Simulation summary

formula & symmetry & functional & remark & result \\
\hline
Sn$_{3}$GeS$_{4}$ & Pm, No. 6 & r2SCAN+rVV10 and r2SCAN & signs depend on the cell's orientation & piezoelectric strain coefficient d$_{31}$ 0.7 pC/N; piezoelectric strain coefficient d$_{32}$ -0.7 pC/N; piezoelectric strain coefficient d$_{33}$ -9.3 pC/N; piezoelectric strain coefficient d$_{35}$ -2.4 pC/N \\
BaAl(BO3)F2 & P-62c & r2SCAN & signs depend on the cell's orientation & piezoelectric strain coefficient d$_{11}$ 1.6 pC/N \\
BaMo2O3(PO4)(P2O7) & Cc & r2SCAN+U and HSE06 & signs depend on the cell's orientation & piezoelectric strain coefficient d$_{11}$ 2.5 pC/N; piezoelectric strain coefficient d$_{12}$ -0.1 pC/N; piezoelectric strain coefficient d$_{13}$ -0.9 pC/N; piezoelectric strain coefficient d$_{15}$ 1.8 pC/N; piezoelectric strain coefficient d$_{24}$ -1.1 pC/N; piezoelectric strain coefficient d$_{26}$ 3.0 pC/N \\
ZnS & P3m1 & r2SCAN & signs depend on the cell's orientation & piezoelectric strain coefficient d$_{15}$ 2.8 pC/N; piezoelectric strain coefficient d$_{22}$ 0.0 pC/N; piezoelectric strain coefficient d$_{31}$ 0.9 pC/N; piezoelectric strain coefficient d$_{33}$ -1.6 pC/N \\
SrHfSi2O7 & C2, No. 5 & r2SCAN & signs depend on the cell's orientation & piezoelectric strain coefficient d$_{34}$ -7.4 pC/N; piezoelectric strain coefficient d$_{36}$ -0.9 pC/N \\
Mg(IO$_{3}$)$_{2}$ & P2$_{1}$, No. 4 & r2SCAN & signs depend on the cell's orientation & piezoelectric strain coefficient d$_{34}$ 27.4 pC/N; piezoelectric strain coefficient d$_{36}$ -4.3 pC/N \\
ZrOSe & P2$_{1}$3, No. 198 & r2SCAN & signs depend on the cell's orientation & piezoelectric strain coefficient d$_{14}$ -5.7 pC/N \\
BaCrAsO$_{6}$ & P312, No. 149 & r2SCAN+U and HSE06 & signs depend on the cell's orientation & piezoelectric strain coefficient d$_{14}$ -0.3 pC/N; piezoelectric strain coefficient d$_{22}$ -0.6 pC/N \\
LiV$_{2}$O$_{5}$ & Pmn2$_{1}$, No. 31 & r2SCAN+U and HSE06 & signs depend on the cell's orientation & piezoelectric strain coefficient d$_{15}$ -12.8 pC/N; piezoelectric strain coefficient d$_{24}$ -6.1 pC/N; piezoelectric strain coefficient d$_{31}$ 2.8 pC/N; piezoelectric strain coefficient d$_{32}$ -5.4 pC/N; piezoelectric strain coefficient d$_{33}$ -6.2 pC/N \\
wurtzite CoO & P6$_{3}$mc, No. 186 & r2SCAN+U and HSE06 & signs depend on the cell's orientation & piezoelectric strain coefficient d$_{15}$ -8.9 pC/N; piezoelectric strain coefficient d$_{31}$ -3.9 pC/N; piezoelectric strain coefficient d$_{33}$ 7.7 pC/N \\
Zr9VO20 & P1 & r2SCAN+U and HSE06 & signs depend on the cell's orientation & piezoelectric strain coefficient d$_{21}$ -1.3 pC/N; piezoelectric strain coefficient d$_{22}$ 0.9 pC/N; piezoelectric strain coefficient d$_{23}$ 1.2 pC/N; piezoelectric strain coefficient d$_{24}$ -0.1 pC/N; piezoelectric strain coefficient d$_{25}$ -3.1 pC/N; piezoelectric strain coefficient d$_{26}$ 0.4 pC/N \\
MnCrTi(PO$_{4}$)$_{3}$ & R3c, No. 161 & r2SCAN+U and HSE06 & signs depend on the cell's orientation & piezoelectric strain coefficient d$_{15}$ -1.5 pC/N; piezoelectric strain coefficient d$_{22}$ 0.4 pC/N; piezoelectric strain coefficient d$_{31}$ -0.1 pC/N; piezoelectric strain coefficient d$_{33}$ -0.5 pC/N \\